| Crystal | Symmetry | Case | measured | Functional | Remark | Bulk modulus K [GPa] |
|---|---|---|---|---|---|---|
| Ca2HfBiO6 | C2/m | - | - | SevenNet-0 (machine-learned potential) | - | 130 |
| 1T-niobium disulfide | P-3m1 | - | NbS2 (phase not stated): bulk modulus = 57 GPa | rVV10 | - | 47 |
| LiZn2AlSe4 | I-4 | - | - | r2SCAN | - | 54 |
| ZrPtAl | P-62m | - | - | r2SCAN | doubtful: it relaxed to a cell whose proportions differ from the given one's by over 8% | 166 |
| Ni4Sn | R-3m | - | - | PET-OMat-S (machine-learned potential) | - | 141 |
| Mg3CdN2O | P4/mmm | - | - | PBEsol | - | 119 |
| NbMnPd6 | P4/mmm | at 10 GPa | - | HSE12 | - | 228 |
| Ni2AuCuSn4 | P-31m | - | - | PET-OMat-S (machine-learned potential) | - | 94 |
| KAuSe2O8 | P-1 | - | - | MACE-MPA-0 (machine-learned potential) | - | 14 |
| Mg7CuO8 | P4/mmm | - | - | PBEsol | - | 163 |
| Sc3Cu2Si4 | C2/m | - | - | SevenNet-l3i5 (machine-learned potential) | - | 111 |
| V5RhZn2 | P-4m2 | - | - | MACE-MPA-0 (machine-learned potential) | - | 145 |
| ZrNbC2 | P-3m1 | - | - | PET-OMat-S (machine-learned potential) | - | 247 |
| HfZrIr2Co2Cd2 | P-4m2 | - | - | MACE-MPA-0 (machine-learned potential) | - | 162 |
| WRhNiAg | P4mm | - | - | PET-OMat-S (machine-learned potential) | - | 192 |
| Ti2FeCo9 | P4/mmm | - | - | PBEsol | - | 119 |
| MnGeI4 | C2/m | - | - | rVV10 | - | 20 |
| Hf2FeCu | P4/mmm | - | - | HISS | - | 157 |
| Nb2Rh | Fmmm | - | - | PBEsol | - | 215 |
| Ag9Li | Pmmm | - | - | PBEsol | - | 102 |
| Zn2SnTe3 | P-3m1 | - | - | r2SCAN | - | 55 |
| Hf7Co6 | R-3m | - | - | MACE-MPA-0 (machine-learned potential) | - | 153 |
| Au7Cu | Cmmm | - | - | PBEsol | - | 171 |
| SrNiGa6 | P4/mmm | - | - | MACE-MPA-0 (machine-learned potential) | - | 61 |
| Ti2Zr2O | P4/mmm | on the lattice of Hf2Zr2O | - | r2SCAN | - | 95 |
| ordered GaSe0.2S0.8 | Immm | - | - | PET-OMAD-S (machine-learned potential) | - | 68 |
| Ta3Mn8Hg | P3m1 | - | - | MACE-MPA-0 (machine-learned potential) | - | 194 |
| Ti4CrMoNi2 | P4/mmm | - | - | PET-OMat-S (machine-learned potential) | - | 151 |
| Ca4Mn4P4CN3 | I4mm | - | - | PBEsol | - | 128 |
| MgCdSe2 | P-4m2 | - | - | r2SCAN | - | 50 |
| La2HfRh4Ge3 | P-4m2 | - | - | MACE-MPA-0 (machine-learned potential) | - | 115 |
| Na2AgCl | Cmcm | - | - | PBEsol | - | 21 |